{"compound": "Sr5Nb3VO15", "space_group": "P3m1, #156", "method": "PET-OMAD-S (machine-learned potential)", "remark": "doubtful: the cell and its end members may not have kept one structure", "ΔH_mix relative to Sr5Nb4O15 (P-3m1) and Sr5V4O15 (P-3m1) [meV/atom]": -6.368}
{"compound": "Sr5Nb2V2O15", "space_group": "P3m1, #156", "method": "PET-OMAD-S (machine-learned potential)", "remark": "doubtful: the cell and its end members may not have kept one structure", "ΔH_mix relative to Sr5Nb4O15 (P-3m1) and Sr5V4O15 (P-3m1) [meV/atom]": 7.48}